Simulation summary

We ran r2SCAN on a Zn atom (bonded to 3 O and 1 H; to 4 O without the defect; 1.73 Å from the defect) at interstitial H (charge -1; as H on metal; nearest metals Zn at 1.7 Å, Zn at 1.7 Å, Ga at 2.2 Å, In at 2.8 Å and In at 3.0 Å) in amorphous InGaZnO4 (remark: not checked against measurements; a learned potential made the glass; usually not the lowest form at this charge; without the cell's charged background, about 0.2 eV higher per unit of positive charge; with the core hole its sign may differ) and found that its ΔEB(Zn 1s, initial state) with respect to the pristine-film Zn average is -0.12 eV and its ΔEB(Zn 1s, initial state) with respect to the same site in the defect-free cell is -0.06 eV.